Calculations on the (001) surface of CsAgTeS3 (P21/c) (4.1 Å film) with DFT-LDA (remark: doubtful: it includes the strain energy of another functional's geometry) yield a specific surface energy of 0.37 J/m^2.
Calculations on WSn3S5Se3 (Cm) with r2SCAN meta-GGA yield a lattice parameter a of 12.82 Å, a length of lattice vector b of 7.627 Å and a unit-cell parameter c of 7.379 Å.
With MACE-MPA-0 (machine-learned potential), we obtain for the (10-10) surface of Nb-Ru-Al compound Nb₂RuAl₃ (P6₃/mmc) (13.4 Å film) a specific surface energy of 1.76 J/m^2.
With r2SCAN meta-GGA, we obtain for hafnium tungsten titanium oxide (HfW₂TiO₈) (Imm2) an average DOS within approximately ±0.4 eV of the Fermi level of 0.387 states/eV per atom.
With PET-MAD-S 1.6 (machine-learned potential), we obtain for Li5CaZn5Sn (Cm) a V/N of 17.6 A^3/atom.
Calculations on the neutral Mn(Se) defect in NiMnSe₂O₈ (P-3m1) (36-atom cell) with r2SCAN meta-GGA (remark: not the ground state) yield an average outward relaxation of the first-neighbor shell around the defect of 0.009 Å and a largest atomic shift in the host crystal of 0.069 Å.
Calculations on the (11-20) surface of V2Mn3CoSi2 (R3m) (9.9 Å film) with r2SCAN meta-GGA (remark: doubtful) yield a magnetization M of 0.40 μB/atom.
With PET-OMat-S (machine-learned potential), we obtain for the Pd-Zn-Al compound Pd₅Zn₄Al (P4/mmm) a lowest zone-centre optic mode frequency (negative when imaginary) of 57.85 cm⁻¹.
With rev-vdW-DF2, we obtain for the Mg(Hf) defect in hafnium boride (HfB₂) (P-3m1) (1 in 18) (remark: doubtful: it includes the strain energy of another functional's geometry) a substitutional energy of 3.33 eV.
Calculations on the neutral V(As) defect in Mn₂CaNAs (Cmcm) (30-atom cell) with PBEsol+DMFT yield a maximum long-time d-shell magnetic moment in the paramagnetic phase of 4.443 Bohr magnetons and a largest instantaneous d-electron local moment of 4.509 Bohr magnetons.
Calculations on the neutral Sᵢ defect in lanthanum gold sulfide (LaAuS₂) (Pc) (32-atom cell) with r2SCAN meta-GGA yield a largest atomic shift in the host crystal of 0.986 Å.
Calculations on the Nb(Ti) defect in Ti-Rh-In compound TiRh₃In₂ (P4/mmm) (1 in 4) with DFT (PBEsol) yield a substitutional energy of 1.21 eV.
With PBE0+SOC, we obtain for the Cd(Zn) defect (site 2 of 2) in beryllium zinc oxide (BeZn₃O₄) (Pmn2₁) (1 in 12) a theoretical largest gap near EF of 3.975 eV and a theoretical energy of the lowest unoccupied state relative to the highest occupied state of 3.975 eV.
With LDA+U, we obtain for SrNi2F6 (C2/m) a largest atomic spin magnetic moment of 1.736 Bohr magnetons.
Calculations on the (100) surface of La-Ir-Zn compound La₅Ir₂Zn₅ (C2/m) (17.2 Å film) with DFT (PBEsol) yield a specific surface energy of 1.03 J/m^2.
Calculations on the neutral V(Pt) defect (next to 8 Cu, 1 Ge and 3 Pt) in platinum copper germanide (Pt₄Cu₅Ge) (P-1) (30-atom cell, from the pure elements) with optB88-vdW (remark: doubtful: it includes the strain energy of another functional's geometry) yield an E_f of 0.99 eV.